Simulation summary

| compound | space group | system | theory | remark | result |
|---|---|---|---|---|---|
| tetragonal Al1 Pd3 | #127 | neutral Pd monovacancy (13-fold site), calculated in a cell of 32 atoms | HSEsol | - | density of states within about 0.4 eV of the Fermi level 0.315 states/eV per atom |
| orthorhombic Ca2 In8 Sn1 | #65 | Sc substitutional on Ca, 1 out of 6 | DFT (PBEsol) | - | density of states within about 0.4 eV of the Fermi level 0.493 states/eV per atom |
| Ti2Mo3Si4 | P21/c | Bi substituting for Si (next to 4 Mo, 1 Si and 4 Ti), 1 in 16 | vdW-DF2 | - | density of states within about 0.4 eV of the Fermi level 0.751 states/eV per atom |
| Sc5SiS4 | I4/m | Ni substituting for Si, 1 in 4 | DFT (PBEsol) | - | density of states within about 0.4 eV of the Fermi level 0.404 states/eV per atom |
| tetragonal Ca2 P1 Sb2 Sc2 | #139 | neutral antisite P on the Sb sublattice, calculated in a cell of 35 atoms | DFT (PBEsol) | - | density of states within about 0.4 eV of the Fermi level 0.642 states/eV per atom |
| monoclinic Au2 Cu1 Te4 | #12 | neutral Cu monovacancy, calculated in a cell of 28 atoms | DFT (PBEsol) | - | density of states within about 0.4 eV of the Fermi level 0.510 states/eV per atom |
| trigonal Al3 Pt2 Y1 | #164 | - | optB88-vdW | doubtful | density of states within about 0.4 eV of the Fermi level 0.387 states/eV per atom |
| rhombohedral Al7 Ta6 | #166 | - | MVS | - | density of states within about 0.4 eV of the Fermi level 0.542 states/eV per atom |
| trigonal C6 Nb2 Si3 W1 | #156 | Ge substitutional on C (site 1 of 6), 1 out of 24 | vdW-DF2 | - | density of states within about 0.4 eV of the Fermi level 0.316 states/eV per atom |
| orthorhombic K2 Ni4 Se3 Te1 | #38 | - | hybrid DFT (HSE06) | - | density of states within about 0.4 eV of the Fermi level 0.358 states/eV per atom |
| hexagonal Bi2 Pt1 Sr6 | #189 | - | DFT (r2SCAN) | - | density of states within about 0.4 eV of the Fermi level 0.557 states/eV per atom |
| tetragonal Bi1 P2 Sr4 | #122 | Eu substitutional on Sr, 1 out of 16 | DFT (PBEsol) | - | density of states within about 0.4 eV of the Fermi level 0.860 states/eV per atom; spin polarisation near the Fermi level 24.58 %; net spin moment of the cell 6.01 μB; largest spin moment on one atom 6.586 μB |